CaGa2S4 (Fddd): calculated and measured properties

Band gap: calculated: HSE06 3.95 eV; r²SCANh 3.88 eV; r2SCAN 3.22 eV | lab: 4.2 eV (orthorhombic)
Static dielectric constant: calculated: r2SCAN 10.3; r²SCANh 10 | lab: 15 (orthorhombic)